Computed values

Task: estimate the HSE06 hybrid DFT result for K5AsS4Cl2 (Amm2).
Answer: calculated E_gap 3.31 eV

Q: What does HSE06 hybrid DFT give for C18H22I2N2O7 (C2, #5)?
A: The calculated E_gap is 4.68 eV.